First-principles data

We ran RPBE on r2SCAN geometries on one impact of a neutral 25 eV He atom on clean W(100) (at normal incidence, lateral offsets 1.86 Å and 1.99 Å from two W atoms at the top, surface at 0 K, at F_max on the projectile) (remark: not checked against measurements; one trajectory, not a mean) and found that its potential energy relative to the slab at rest and the projectile at infinity is 22.91 eV.

When a strontium-for-aluminum substitution in sapphire (alumina) (charge state -1, Sr relaxed off-center) is calculated with r2SCAN + T-matrix (remark: not checked against measurements; the defect's scattering is probably a little low; a charged defect's resonance can depend on the cell's size), the first (lowest) phonon-scattering resonance frequency, from phase shifts, whether sharp or broad is 3.8 THz.

When the band of the bend of CH bonded to two C and Mo (the 3rd highest in wavenumber of 3 such; 2 modes per cell) at the reacting site after the step C5H5* → C5H4* + H* (earlier: Cp is adsorbed alone) on clean Mo(110) (lateral cell size 1.1 nm²) is calculated with rev-vdW-DF2 (remark: such values missed their lab check in r2SCAN+rVV10; the product may have lower forms), the intensity-weighted band centre (harmonic) is 778 cm⁻¹.

When the reaction S(g) → S(surface) on originally adsorbate-free Si(100) with buckled dimer rows in p(2×2) order, with 10.2 S nm⁻² added by adsorption (lateral cell area of 1.18 nm²) is calculated with rev-vdW-DF2//r2SCAN+rVV10 (remark: r2SCAN+rVV10 missed its lab check on metals; a rebuilt layer, which a real surface needn't reach), the coverage-averaged reaction energy, 0 → this coverage is -4.63 eV.

When one added atom of gallium in ruthenium monosilicide (Pm-3m, #221) (in a Si site, the original Si pushed off it) is calculated with r²SCAN, the magnetic moment on the Ga atom is 0 μ_B, the Ω_rel is 26.1 Å3, the shortest Ga-Ru interatomic distance is 2.59 Å and the shortest Ga-Si interatomic distance is 2.70 Å.

When layered h-Al0.67Sc0.33N (constrained flat) doped with 8.33 cat.% Zn and with O on 8.33% of the anion sites (fully relaxed, single Al28Sc16Zn4N44O4 SQS) is calculated with r²SCAN (remark: not checked against measurements), the a is 3.432 Å and the c-axis lattice constant is 4.347 Å.

When one impact of a neutral 25 eV Ar atom on hydroxylated monoclinic HfO2(001), with 7.6 bridging OH per nm², after adding 7.6 HF per nm² (incident at 0° to the surface normal, trajectory 1.80 Å from H (height 0.1 Å above the top) and 0.96 Å from F (depth 0.9 Å below the top), 0 K slab, snapshot at peak projectile force) is calculated with r²SCAN (remark: not checked against measurements; one trajectory, not a mean), the potential energy relative to the slab at rest and the projectile at infinity is 9.12 eV.

We ran PW6B95-D3(BJ)//ωB97X-D3(BJ) on the gas-phase abstraction Ru(CH3)Cp(CO)2 + O → Ru(CH2)Cp(CO)2 + OH (remark: the same calculation in ωB97M-V missed its lab check on activation energies; one step's saddle wasn't found in DFT) and found that its TS enthalpy at 298 K vs. separated reactants (triplet path, step 1 of 2) is -17.0 kJ mol⁻¹.